Computed values

O-vacancy defect near the interface between Si4O5N2 and Si(001), 4.7 Å into the amorphous Si4O5N2 from interface 1, total charge 0, reaction: among the atoms of Si-Si + HF, a step that breaks F-H and forms Si-H and Si-F / HSE06 (remark: one path at one site in one model; the products have a lower arrangement; not checked against measurements) / formation energy of the final state from the neutral site and gas-phase HF -3.67 eV
regular Si-O bond near the interface of amorphous SiO2 on β-Ga2O3(-201), 1.7 Å into the amorphous SiO2 from interface 1, total charge 0, reaction: Si-O + HF → Si-F + H-O / r2SCAN+rVV10 (remark: one path at one site in one model; the bonds that change differ from those named; an end point may not be fully relaxed; not checked against measurements) / formation energy of the final state from the neutral site and gas-phase HF -1.30 eV
regular Hf-O bond near the o-Hf0.5Zr0.5O2(100)/a-SiO2 interface, 0.2 Å into the orthorhombic Hf0.5Zr0.5O2 from interface 1, total charge 0, reaction: among the atoms of Hf-O + HF, a step that breaks Zr-O, Hf-O, Hf-O, Hf-O, Si-O and F-H and forms Zr-O, Hf-O, Hf-O, Si-F and O-H / HISS (remark: one path at one site in one model; an end point may not be fully relaxed; the path dips below its end; not checked against measurements) / formation energy of the final state from the neutral site and gas-phase HF -0.27 eV